First-principles data

Formula	Symmetry	Case	Method	Work function [eV]
BaAuGa	P213	(001) surface, 10.4 Å film	HSE06	2.7
Ti3Pd7	C2/m	(100) surface, 6.9 Å film	PBEsol	3.7